First-principles data

Calculations on TiV3W4 (space group Pmmm, No. 47) with DFT (r2SCAN) yield a shear modulus of 50.8 GPa, a Young's modulus of 142 GPa, a Poisson ratio of 0.40, a density of 13.2 g/cm³, a hydrostatic bulk modulus of 241 GPa and a universal anisotropy index of 0.56.
With r2SCAN+rVV10, we obtain for C7H10N2O2 (space group P-1, No. 2) an electrons per atom (filled shells, N 2p) of 3.9 and a band centre from the valence band top (filled shells, N 2p) of -5.21 eV.
Calculations on RbKV2Br8 (space group R-3, No. 148) with hybrid DFT (HSE06) yield a calculated band gap of 3.22 eV.
With r2SCAN+rVV10, we obtain for Ga2TeS2 (space group I41md) a formation energy of -0.69 eV/atom.
Calculations on Ag2CuAlSe4 (space group I-4) with DFT (r2SCAN) (remark: metallic, and in good metals electrons carry most of the heat) yield a bulk over shear modulus of 7.95, a longitudinal sound speed of 3.64 km/s, a transverse sound speed of 1.19 km/s, a mean sound speed of 1.36 km/s, a Debye temperature of 141 K and a minimum lattice thermal conductivity of 0.41 W/(m K).
Calculations on La4TaN5 (space group I4) with DFT (r2SCAN) yield a width of hyperbolic range of 0.00 eV and a mean interband ε2 from 800 to 2500 nm of 9.1.
With r2SCAN+rVV10, we obtain for Al2AmSe4 (space group Cccm, No. 66) a net magnetic moment of 1.00 μB/atom.
Calculations on Pd8Sb3 (space group R-3c, No. 167) with DFT (r2SCAN) yield an interband ε2 (3 eV) of 8.9 and an interband ε2 (5 eV) of 6.5.
Calculations on Pd3S2 (space group R32, No. 155) with DFT (r2SCAN) yield a states at the Fermi level of 0.36 per eV per atom.
With DFT (r2SCAN), we obtain for Sc2IrSi2 (space group C2/m, No. 12) an interband ε2 (3 eV) of 14 and an interband ε2 (5 eV) of 9.7.
Calculations on Ta3W4Mo2 (space group P-3m1, No. 164) with DFT (r2SCAN) yield a field gradient Vzz (Mo) of 0.77 ×10²¹ V/m², a field gradient's asymmetry (Mo) of 0.00, a quadrupole coupling size (Mo) of 0.407 MHz and a highest NQR line (Mo) of 0.122 MHz.
With r2SCAN+rVV10, we obtain for TlCoUSe3 (space group Cmcm) a nearest neighbours (Co–Se) of 2.40 Å, a nearest neighbours (U–Se) of 2.81 Å and a nearest neighbours (Tl–Se) of 3.31 Å.
With DFT (r2SCAN), we obtain for PaTaO5 (space group C2/c, No. 15) a hole mass (normal to the bc plane) of 0.63 m_e, a hole mass (along c) of 5.3 m_e and a hole mass (along b) of 23 m_e.
Calculations on ScAgGa (space group C2/m) with DFT (r2SCAN) yield an absorption of a small sphere in water (400 to 700 nm) of 19 μm²/μm³ and an absorption of a small sphere in water (700 to 1350 nm) of 6.6 μm²/μm³.
With r2SCAN+rVV10, we obtain for RbAgNpSe3 (space group Cmcm, No. 63) a hole mass (along c) of 1.0 m_e and a hole mass (along a) of 1.1 m_e.
With DFT (r2SCAN), we obtain for Y2Rh5SnSi2 (space group P4/mbm, No. 127) a reflectance (450 nm) of 40 %, a reflectance (550 nm) of 46 %, a reflectance (633 nm) of 53 % and a reflectance (650 nm) of 54 %.
Calculations on InCrF6 (space group R-3, No. 148) with r2SCAN+U yield a hole mass (in the ab plane) of 11 m_e and a hole mass (along c) of 7.3 m_e.
Calculations on Ti2CuAg (space group P4mm, No. 99) with DFT (r2SCAN) yield a formation energy of -0.07 eV/atom.
With r2SCAN+rVV10, we obtain for Cs2Li3Br5 (space group C2/m, No. 12) a bulk modulus of 18 GPa.
Calculations on Ca3Pd2Sn3 (space group C2/m, No. 12) with DFT (r2SCAN) yield a states at the Fermi level of 0.44 per eV per atom.
Calculations on Ba2MgP2 (space group Ibam, No. 72) with r2SCAN+rVV10 yield an electron mass (along c) of 0.21 m_e, an electron mass (along b) of 0.57 m_e and an electron mass (along a) of 0.75 m_e.
With DFT (r2SCAN), we obtain for Tb3CuSnSe7 (space group P63) a hole mass (in the ab plane) of 0.72 m_e and a hole mass (along c) of 2.8 m_e.
Calculations on Y2MnO2Se2 (space group P-4m2) with DFT (r2SCAN) yield a bulk over shear modulus of 2.02, a longitudinal sound speed of 4.94 km/s, a transverse sound speed of 2.70 km/s, a mean sound speed of 3.01 km/s, a Debye temperature of 336 K and a minimum lattice thermal conductivity of 0.81 W/(m K).
Calculations on NaLiP2O6 (space group C2/c) with hybrid DFT (HSE06) yield a calculated least direct gap of 7.80 eV and a calculated band gap with spin-orbit coupling of 7.66 eV.
With DFT (r2SCAN), we obtain for Fe5Si (space group P4/mmm, No. 123) a states at the Fermi level per eV per atom of its element (Fe 3d) of 0.45 and a states at the Fermi level per eV per atom of its element (Si 3p) of 0.18.
Calculations on SiSe2 (space group P21/c) with r2SCAN+rVV10 yield an elastic constant (C44) of 17.6 GPa, an elastic constant (C55) of 2.8 GPa, an elastic constant (C66) of 11.0 GPa, an elastic constant (C15) of 2.3 GPa, an elastic constant (C25) of -1.0 GPa and an elastic constant (C35) of -4.5 GPa.
Calculations on Tm4Si2O7S3 (space group I41/amd, No. 141) with r2SCAN shifted to the HSE06 gap yield a refractive index at 589 nm (across c) of 2.22 and a refractive index at 589 nm (along c) of 2.23.
Calculations on Sc2NiZn (space group P4/mmm, No. 123) with DFT (r2SCAN) yield a mean interband ε2 from 800 to 2500 nm of 20.
With DFT (r2SCAN), we obtain for Ca2Pd4AuGa3 (space group P-4m2) an absorption of a small sphere in water (400 to 700 nm) of 26 μm²/μm³ and an absorption of a small sphere in water (700 to 1350 nm) of 4.3 μm²/μm³.
Calculations on Ca7IrN6 (space group Ibam, No. 72) with r2SCAN shifted to the HSE06 gap yield a calculated onset above band gap of 0.02 eV, an onset of direct absorption at 10 per μm of 1.30 eV, a direct absorption at 589 nm of 9.8 per μm and an efficiency of an ideal solar cell 0.5 μm thick by direct absorption of 32.1 %.
With DFT (r2SCAN), we obtain for Ba2GaAl4Ge3 (space group P-4m2) a unscreened plasma energy of free electrons of 5.00 eV, a least unscreened plasma energy over polarisations of 1.38 eV, a lowest plasmon of 12.58 eV, a sunlight absorbed by an opaque piece of 40 %, a daylight through a 10 nm film of 19 % and a width of hyperbolic range of 0.23 eV.
Calculations on Tb2RuGe2 (space group C2/m, No. 12) with DFT (r2SCAN) yield an electrons per atom (filled shells, Tb 5d) of 2.1, a band centre from the Fermi level (filled shells, Tb 5d) of -2.33 eV, an electrons per atom (filled shells, Ru 4d) of 7.4, a band centre from the Fermi level (filled shells, Ru 4d) of -2.27 eV, an electrons per atom (filled shells, Ge 4s) of 1.3 and a band centre from the Fermi level (filled shells, Ge 4s) of -8.95 eV.